BaCu2ZrSe4 in I222, No. 23 by r2SCAN+rVV10 -> principal EFG component Vzz at the Se site 9.47 ×10²¹ V/m², η of the EFG at Se 0.25
Ti3Zn2Al4 in C2/m, No. 12 by r²SCAN -> principal EFG component Vzz at the Zn site 2.29 ×10²¹ V/m², η of the EFG at Zn 0.03, absolute value of eQV_zz/h at the zinc nucleus 6.76 MHz, highest Zn NQR frequency 2.03 MHz